Computed values

Q: What does r2SCAN with HSE06 band edges give for O vacancy in K4Er3ScO8 (R-3m) (site 18h at 0.16 0.84 0.56) (remark: further charges may be stable)?
A: The unpaired electron count at charge +2 is 0.00, the unpaired electron count at charge +1 is 1 and the unpaired electron count at charge 0 is 0.00.

Q: What does r2SCAN+rVV10 with HSE06 band edges give for a Sb-on-Sn substitution (Sb(Sn)) in Se8Sn3Te (R-3m)?
A: The unpaired electron count at charge +1 is 0.00, the unpaired electron count at charge 0 is 1 and the unpaired electron count at charge -1 is 0.00.

Q: What does r2SCAN with HSE06 band edges give for a F-on-O substitution (F(O)) in Mg3O6Te (R3) (Wyck. 9b, frac. coords. 0.05 0.37 0.28)?
A: The unpaired electron count at charge +1 is 0.00, the unpaired electron count at charge 0 is 1 and the unpaired electron count at charge -1 is 0.00.

Task: estimate the r2SCAN with HSE06 band edges result for a H interstitial defect (H(i)) in calcium bismuth vanadium oxide CaBi6V4O20 (P-1).
Answer: unpaired electron count at charge +1 0.00, unpaired electron count at charge 0 1 and unpaired electron count at charge -1 0.00

Task: estimate the r2SCAN with HSE06 band edges result for K on Ba's site in BaZrO3 (I4/mcm).
Answer: unpaired electron count at charge +1 0.00, unpaired electron count at charge 0 1 and unpaired electron count at charge -1 0.00

Q: What does r2SCAN with HSE06 band edges give for a S vacancy defect (Vac(S)) in ordered Ge0.5Si0.5S2 (I-4)?
A: The unpaired electron count at charge +2 is 0.00, the unpaired electron count at charge 0 is 0.00, the unpaired electron count at charge -1 is 1 and the unpaired electron count at charge -2 is 0.00.

Q: What does r2SCAN with HSE06 band edges give for an Al vacancy defect (Vac(Al)) in ordered CuAlTe0.5S1.5 (C2) (remark: further charges may be stable)?
A: The unpaired electron count at charge 0 is 1, the unpaired electron count at charge -1 is 0.00 and the unpaired electron count at charge -3 is 0.00.

Q: What does r2SCAN with HSE06 band edges give for a Cr-on-Ga substitution (Cr(Ga)) in lanthanum gallium nitride La2GaN3 (C2/c) (remark: further charges may be stable)?
A: The unpaired electron count at charge +3 is 0.00, the unpaired electron count at charge +2 is 1, the unpaired electron count at charge +1 is 2, the unpaired electron count at charge 0 is 3, the unpaired electron count at charge -2 is 5 and the unpaired electron count at charge -3 is 4.

Q: What does r2SCAN+rVV10 with HSE06 band edges give for Te vacancy in Ag2GeTeS2 (Imm2) (remark: further charges may be stable)?
A: The unpaired electron count at charge 0 is 0.00, the unpaired electron count at charge -1 is 1 and the unpaired electron count at charge -2 is 0.00.

Q: What does r2SCAN with HSE06 band edges give for an O vacancy defect (Vac(O)) in GeO8Y4 (Pnma) (Wyckoff site 4c, atomic coordinates 0.12, 0.25, 0.78) (remark: further charges may be stable)?
A: The unpaired electron count at charge +2 is 0.00, the unpaired electron count at charge +1 is 1 and the unpaired electron count at charge 0 is 0.00.

Q: What does r2SCAN with HSE06 band edges give for a Hg vacancy defect (Vac(Hg)) in copper mercury gallium sulfide CuHg2GaS4 (I-4) (Wyckoff site 2c, atomic coordinates 0, 0.5, 0.25)?
A: The unpaired electron count at charge 0 is 0.00, the unpaired electron count at charge -1 is 1 and the unpaired electron count at charge -2 is 0.00.

Q: What does r2SCAN with HSE06 band edges give for an O self-interstitial (O(i)) in K2NiF4-type O4SnSr2 (I4/mmm)?
A: The unpaired electron count at charge +1 is 1, the unpaired electron count at charge 0 is 0.00 and the unpaired electron count at charge -2 is 0.00.

Q: What does r2SCAN with HSE06 band edges give for a Co-on-Sr substitution (Co(Sr)) in cubic perovskite O3SiSr (remark: further charges may be stable)?
A: The unpaired electron count at charge 0 is 3 and the unpaired electron count at charge -1 is 2.

Task: estimate the r2SCAN with HSE06 band edges result for a Te self-interstitial (Te(i)) in BaO6PdTe (P312) (remark: further charges may be stable).
Answer: unpaired electron count at charge +4 0.00, unpaired electron count at charge +3 1, unpaired electron count at charge +2 0.00, unpaired electron count at charge +1 1 and unpaired electron count at charge 0 0.00

Q: What does r2SCAN with HSE06 band edges give for S on F's site in Ag2HfF6 (P-62m) (site 3g at 0.66 0 0.5) (remark: further charges may be stable)?
A: The unpaired electron count at charge +1 is 2, the unpaired electron count at charge 0 is 1 and the unpaired electron count at charge -1 is 0.00.

Task: estimate the r2SCAN+rVV10 with HSE06 band edges result for a F-on-Se substitution (F(Se)) in Se2Si (I4/mcm).
Answer: unpaired electron count at charge +1 0.00, unpaired electron count at charge 0 1 and unpaired electron count at charge -1 0.00

Task: estimate the r2SCAN with HSE06 band edges result for a Mg-on-Al substitution (Mg(Al)) in calcium aluminum oxide CaAl2O4 (P21/m) (Wyckoff position 2e at (0.35, 0.25, 0.87)) (remark: further charges may be stable).
Answer: unpaired electron count at charge 0 1 and unpaired electron count at charge -1 0.00

Q: What does r2SCAN with HSE06 band edges give for a Sc vacancy defect (Vac(Sc)) in perovskite LaO3Sc?
A: The unpaired electron count at charge +3 is 0.00, the unpaired electron count at charge +2 is 1, the unpaired electron count at charge +1 is 0.00 and the unpaired electron count at charge -3 is 0.00.

Q: What does r2SCAN with HSE06 band edges give for Si vacancy in Cu2ZnSiTeS3 (Cm) (remark: further charges may be stable)?
A: The unpaired electron count at charge +2 is 0.00, the unpaired electron count at charge +1 is 1, the unpaired electron count at charge -2 is 0.00 and the unpaired electron count at charge -3 is 1.

Q: What does r2SCAN with HSE06 band edges give for a N self-interstitial (N(i)) in Hf2N2S (P-3m1)?
A: The unpaired electron count at charge +1 is 0.00, the unpaired electron count at charge 0 is 1, the unpaired electron count at charge -1 is 0.00 and the unpaired electron count at charge -3 is 0.00.

Q: What does r2SCAN with HSE06 band edges give for a F-on-O substitution (F(O)) in bismuth niobium oxide Bi7Nb3O18 (P1) (Wyckoff position 1a (0.31, 0.47, 0.93)) (remark: further charges may be stable)?
A: The unpaired electron count at charge +1 is 0.00 and the unpaired electron count at charge 0 is 1.

Q: What does r2SCAN+rVV10 with HSE06 band edges give for a Sn-on-As substitution (Sn(As)) in AsBa2BrSe3 (Pnma)?
A: The unpaired electron count at charge +1 is 0.00, the unpaired electron count at charge 0 is 1 and the unpaired electron count at charge -1 is 0.00.

Task: estimate the r2SCAN with HSE06 band edges result for a Ca vacancy defect (Vac(Ca)) in CaO8TeZr2 (Cmmm) (remark: further charges may be stable).
Answer: unpaired electron count at charge +2 0.00, unpaired electron count at charge 0 0.00, unpaired electron count at charge -1 1 and unpaired electron count at charge -2 0.00

Q: What does r2SCAN with HSE06 band edges give for a F vacancy defect (Vac(F)) in F6LiSb (R-3)?
A: The unpaired electron count at charge +1 is 0.00, the unpaired electron count at charge 0 is 1 and the unpaired electron count at charge -1 is 0.00.